{"compound": "clean (110) facet of Mo", "system": "reaction Mo(NtBu)2(NMe2)2 → Mo(NtBu)(NMe2)2* + NtBu* (Mo(NtBu)2(NMe2)2 = bis(tert-butylimido)bis(dimethylamido)molybdenum) at a full inhibitor layer of butylphosphonic acid (bound by BuPO3H2 → PC4H10O3* + ½ H2; 5.9 per nm²), less one molecule per cell,, supercell area 1.54 nm², p_gas = 10 Pa", "method": "transition-state theory on rev-vdW-DF2//r2SCAN+rVV10", "remark": "not checked against measurements; a structure isn't fully relaxed; a surface atom is drawn up, over an unknown barrier; from a constrained structure, not a true saddle; its electronic state is in doubt; the reference layer relaxed to a lower form; with estimated vibrations", "log10 of the surface reaction rate constant relative to the adsorbed state, k in s⁻¹, T = 250 °C": -62.2}
{"compound": "amorphous SiO2 film surface with an areal OH density of 4.1/nm²", "system": "reaction Ru(dmbd)(CO)3 → Ru(dmbd)(CO)2* + CO (Ru(dmbd)(CO)3 = tricarbonyl(2,3-dimethylbutadiene)ruthenium) at a full inhibitor layer of bis(dimethylamino)dimethylsilane (bound by SiMe2(NMe2)2 + H* → SiC4H12N* + C2H7N; 2.1 per nm²), supercell area 1.45 nm², p_gas = 10 Pa", "method": "transition-state theory on rev-vdW-DF2//r2SCAN+rVV10", "remark": "not checked against measurements; one patch of a glass that a learned potential made; the slab has a lower form; with estimated vibrations", "log10 of the surface reaction rate constant relative to the adsorbed state, k in s⁻¹, T = 250 °C": -11.9}